DFT results

Task: estimate the r²SCAN+rVV10 result for octafluorocyclobutane adsorbed on hydroxylated monoclinic HfO2(001), with 7.6 bridging OH per nm² (coverage 0.95 per nm², intact).
Answer: shortest bond length between an F atom of the adsorbate and an Hf atom of the surface 2.90 Å and largest change in C-F bond length on adsorption 0.020 Å